amorphous InGaZnO4 (cooled at 3 K/ps), O atom (bonded to 2 In and 2 Ga at 1.81 to 2.29 Å), defect-free, quenched sample 8 by HSE06 on r2SCAN geometries (remark: such values missed their lab check; a learned potential made the glass) => electric quadrupole coupling constant C_Q of the O-17 nucleus -2.22 MHz
neutral Sn atom interacting with a neutral Xe atom in vacuum, lowest state found, impact parameter b = 0, vs. E_cm by scalar-relativistic LDA (remark: not checked against measurements) => distance of closest approach at 1000 eV 0.740 angstrom, distance of closest approach at 3000 eV 0.532 angstrom
bare, unpassivated (0001) surface of the α polymorph of Al2O3, C atom (bonded to H, C and S; C-C 1.39 Å, C-S 1.70 Å) of intact adsorbed thiophene, coverage 0.73 × 10¹⁴ cm⁻² by r2SCAN on r2SCAN+rVV10 geometries => ground-state partial charge on C from Bader analysis -0.36 e, net Bader charge of the core-ionized carbon atom, core-hole charge included -1.29 e, screening electrons gained by the adsorbate with the core hole (Bader count, which overstates charge transfer) 0.15
the reaction Al(CH3)3Cl* + Ta(CH3)3Cl* → Ta(CH3)4Cl* + Al(CH3)2Cl* on Al-terminated Al3Ta(110) by rev-vdW-DF2 (remark: this method puts whole depositions too far uphill) => reaction energy relative to isolated adsorbed species, without coadsorbate interactions 0.19 eV